First-principles data

Crystal & Space group & System & Method & Remark & Result \\
\hline
InAl3O6 & Cm & N substituting for O (site 4 of 6), 5.56% N & WC & - & net spin moment of the cell 1 μB; largest spin moment on one atom 0.510 μB \\
MgZnSn$_4$O$_{10}$ (magnesium zinc tin oxide) & Amm2 & Ga$_{\mathrm{Sn}}$ center (site 1 of 2), 1 in 12 & DFT-PBE & doubtful & net spin moment of the cell 1 μB \\
TiSn$_2$S$_4$Se$_2$ & P3m1 & Al$_{\mathrm{Sn}}$ center (next to 3 S and 3 Se), 12.5% Al & rev-vdW-DF2 & doubtful & net spin moment of the cell 0.148 μB; largest spin moment on one atom 0.021 μB \\
Ga$_2$Al$_2$PSb$_3$ & P-4m2 & neutral V$_{\mathrm{Sb}}$ center (next to 2 Al and 2 Ga), 32-atom cell & DFT-PBEsol & doubtful & net spin moment of the cell 0.185 μB; largest spin moment on one atom 0.012 μB \\
Mg$_2$ZnO$_3$ (magnesium zinc oxide) & Cc & neutral V$_{\mathrm{Zn}}$ center, 36-atom cell & DFT-PBEsol & - & net spin moment of the cell 2 μB; largest spin moment on one atom 0.355 μB \\
RuGe (ruthenium germanide) & Pm-3m & Pd$_{\mathrm{Ru}}$ center, 1 in 16 & DFT (r2SCAN) & doubtful & net spin moment of the cell 0.222 μB; largest spin moment on one atom 0.104 μB \\
Mg2GaAl3O8 & R-3m & neutral Al vacancy, 28-atom cell & DFT-PBEsol & - & net spin moment of the cell 3 μB; largest spin moment on one atom 0.462 μB \\
yttrium niobate (YNbO$_4$) & P2/c & Ca$_{\mathrm{Y}}$ center, 1 in 4 & DFT (r2SCAN) & - & net spin moment of the cell 0.996 μB; largest spin moment on one atom 0.072 μB \\
InGaN$_2$ (indium gallium nitride) & P-4m2 & Eu$_{\mathrm{In}}$ center, under -0.5% of biaxial strain in the (001) plane (on the ordered crystal's own axes), 25% Eu & DFT-PBEsol & - & net spin moment of the cell 6 μB; largest spin moment on one atom 5.947 μB \\
barium titanate (BaTiO$_3$) & Amm2 & neutral F$_{\mathrm{i}}$ center, 30-atom cell & PBE+U & - & net spin moment of the cell 1 μB; largest spin moment on one atom 0.452 μB \\
WMoSeTe$_3$ & P3m1 & neutral F$_{\mathrm{i}}$ center, 24-atom cell & rev-vdW-DF2 & doubtful: the moment doesn't fit the electron count, so bands are partly filled on this k-mesh & net spin moment of the cell 0.558 μB; largest spin moment on one atom 0.107 μB \\
Cs2ClBr & R-3m & Se substituting for Br, 1 in 7 & PBEsol+D3(BJ) & - & net spin moment of the cell 1 μB; largest spin moment on one atom 0.849 μB \\
aluminum nitride (AlN) & - & neutral V$_{\mathrm{Al}}$ center, 36-atom cell & DFT-PBE & - & net spin moment of the cell 3 μB; largest spin moment on one atom 0.629 μB \\
CdMg$_4$O$_5$ (cadmium magnesium oxide) & I-4m2 & N$_{\mathrm{O}}$ center (site 3 of 3), 20% N & DFT-PBEsol & - & net spin moment of the cell 1 μB; largest spin moment on one atom 0.655 μB \\
Sn$_2$GeSiO$_8$ & Cmmm & Bi$_{\mathrm{Sn}}$ center, 1 in 4 & RPBE & doubtful & net spin moment of the cell 0.120 μB; largest spin moment on one atom 0.026 μB \\
AlGaN$_2$ (aluminum gallium nitride) & P3m1 & neutral V$_{\mathrm{Ga}}$ center (site 1 of 2), 32-atom cell & DFT (LDA) & doubtful: the moment doesn't fit the electron count, so bands are partly filled on this k-mesh & net spin moment of the cell 2.772 μB; largest spin moment on one atom 0.677 μB \\